First-principles data

## Si(100)-(2×1), with one OH and one H on each dimer, and every OH on the same side of the row, surface Si atom (bonded to H and 2 Si, and to O of the adsorbate; 1.4 Å below the adsorbate-free surface's top heavy atom) beside reacted N2O (split into N2 (with no bond to the surface) and O (on Si)), coverage 0.85 per nm²
r²SCAN ΔSCF on r²SCAN+rVV10 geometries results
remark: other products may be lower
silicon 2p3/2 ionisation energy referred to the adsorbate-free surface's vacuum level after calibration against a single measured line: 104.80 eV
Si 2p3/2 CLS relative to the substrate component: 1.23 eV
Si 2p3/2 XPS shift due to initial-state effects, measured from the substrate's own peak: 0.56 eV
final-state relaxation term in BE(Si 2p3/2) − BE(substrate Si 2p3/2): 0.67 eV